Calculated properties

At the DFT (PBEsol) level, In2AlNSb2 (P3m1) (under an applied pressure of 2 GPa) shows a computed VBM–CBM gap of 0.00 eV.
According to HSE06 hybrid DFT, ordered Cs0.4Li0.6At (C2/m) (+3.6% (100) biaxial strain) has a computed VBM–CBM gap of 3.71 eV.
At the HSE06 hybrid DFT level, NiRhSi4 (P4/mmm) shows a computed VBM–CBM gap of 0.00 eV.
At the optB86b-vdW level, Sn6Si3Ge (R3m) (+1% uniaxial strain along [11-20]) shows a computed VBM–CBM gap of 0.00 eV.
At the r2SCAN meta-GGA level, stannite-type Cu2CdSiTe4 shows a computed VBM–CBM gap of 0.74 eV.
According to PBEsol+D3(BJ), ordered Zn0.5Cd0.5Sb2 (Pc) has a computed VBM–CBM gap of 0.53 eV.
At the HSE06 hybrid DFT level, Ir2PdLi3 (Cmmm) shows a computed VBM–CBM gap of 0.00 eV.
According to HSE12s, FrRbSe2S2 (C2/m) has a computed VBM–CBM gap of 0.00 eV.
According to HSEsol, NaAgS (F-43m) has a computed VBM–CBM gap of 1.26 eV.
According to DD-PBE0, InGaB2N4 (I-42m) (+1.6% uniaxial strain along [001]) has a computed VBM–CBM gap of 3.07 eV.
At the DD-r2SCANH+SOC level, ordered BaLaAgSe0.5S2.5 (Cm) (in the Sr2La2Ag2SeS5 lattice) shows a computed VBM–CBM gap of 2.25 eV.
According to HSE06 hybrid DFT, Nb2RuN (P-6m2) has a computed VBM–CBM gap of 0.00 eV.
At the DFT-LDA level, BiSbSTe2 (P2/m) shows a computed VBM–CBM gap of 0.00 eV.
According to DFT (PBEsol), zinc-blende CdS (F-43m) (sheared by +2.25% between the [001] and [110] axes) has a computed VBM–CBM gap of 0.97 eV. As measured, unstrained CdS (zincblende, F-43m) has a band gap of 2.4 eV (300 K, direct).
According to DD-RSH-CAM, ordered Cs1.5Rb0.5CuP (Pm) (-2.4% (100) biaxial strain) has a computed VBM–CBM gap of 2.06 eV.
According to DFT (PBEsol), Ba2CrSbO6 (Fm-3m) (+0.75% biaxial strain in the (111) plane) has a computed VBM–CBM gap of 0.00 eV.
According to DFT (PBEsol), CoAsTe (Pmn2_1) has a computed VBM–CBM gap of 0.00 eV.
At the HSE06 hybrid DFT level, ZrSi7 (Fm-3m) (in the ZrAl7 lattice) shows a computed VBM–CBM gap of 0.00 eV.
At the HSE03 level, OsGaAl (I4mm) shows a computed VBM–CBM gap of 0.60 eV.
According to rev-vdW-DF2, Ti3Pt2NiGa3 (P-62m) has a computed VBM–CBM gap of 0.00 eV.
According to HISS, In5N2As3 (Imm2) has a computed VBM–CBM gap of 0.00 eV.
At the HSE06 hybrid DFT level, CaSb2HfO6 (R3) (in the CaSb2TiO6 lattice) shows a computed VBM–CBM gap of 4.04 eV.
According to DFT-LDA, RuGa2 (Fddd) (under an applied pressure of 9 GPa) has a computed VBM–CBM gap of 0.19 eV. Measurements on RuGa2 (Fddd) at ambient pressure find a band gap of 0.42 eV (thermal gap).
According to B3PW91, In2AlGaNAs3 (Cm) has a computed VBM–CBM gap of 0.95 eV.
According to MS-PBEl, Ru2CoAl3 (P4/mmm) has a computed VBM–CBM gap of 0.00 eV.
According to DFT (PBEsol), ordered Al0.25Ga0.75Sb (P-43m) has a computed VBM–CBM gap of 0.29 eV.
At the LAK level, Y3AuAg2 (P-3m1) shows a computed VBM–CBM gap of 0.00 eV.
At the MS-B86bl level, Ca2RhPt3 (R-3m) shows a computed VBM–CBM gap of 0.00 eV.
At the HSE06 hybrid DFT level, ordered Zr0.5Ti0.5Se2 (P-1) (remark: doubtful: this method may have relaxed the cell to another structure than the given one) shows a computed VBM–CBM gap of 0.99 eV.
According to HISS, MoRh2Al (I4/mmm) has a computed VBM–CBM gap of 0.00 eV.
At the DFT (PBEsol) level, Fr2MgH4 (I4/mmm) shows a computed VBM–CBM gap of 2.57 eV.
According to GW (G0W0@r2SCAN), Mg2Hg4Se5S (Cm) has a computed VBM–CBM gap of 1.12 eV.